DFT results

CaMg(O2)2 (space group P21/c) by HSE06 → theoretical least direct gap 5.86 eV
Ag2InGaTe4 (space group I-4) by r2SCAN+rVV10 → volume 32 Å³ per atom
Cu3Ta4O12 (space group Im-3) by r2SCAN+U → density 8.47 g/cm³, energy above competing phases 23 meV/atom, states at Fermi level 0.40 per eV per atom
NiMn2F6 (space group R3) by r2SCAN+U → largest atomic moment 4.26 μB, magnetisation 0.19 T, lead of parallel spins over the best other order -15 meV per magnetic atom
Mg4MnTe4S (space group I-4) by r2SCAN+rVV10 → largest atomic moment 4.39 μB, magnetisation 0.00 T, lead of parallel spins over the best other order -1 meV per magnetic atom
Zn4BeS5 (space group I-4m2) by HSE06 → net moment 0.0 μB per atom
TlPbBi2NiNb3O13 (space group P1) by r2SCAN → shear modulus 49 GPa, Young's modulus 126 GPa
LiCa4Al6Ge6 (space group Im-3m) by r2SCAN → bulk modulus 47 GPa
ScTi4C4O (space group P42/m) by r2SCAN → density 4.79 g/cm³, energy above competing phases 6 meV/atom, cohesive energy 7.07 eV/atom, states at Fermi level 0.18 per eV per atom
Cs5NiO4 (space group P21/c) by r2SCAN+U → volume 26 Å³ per atom
Y2BiTe (space group R-3m) by r2SCAN → shear modulus 35 GPa, Young's modulus 88 GPa
V2Mn5Co2Ga3 (310) (space group Immm) by r2SCAN → surface energy 1.9 J/m²